First-principles data

As$_{4}$Ba$_{4}$Ge in P-43n, no. 218 by DFT-HSE06 → formation energy -1.1 eV atom⁻¹
InLaLiN$_{4}$Nb in I-4, no. 82 by DFT-r2SCAN → elastic shear modulus 37 GPa, Young's modulus E 97 GPa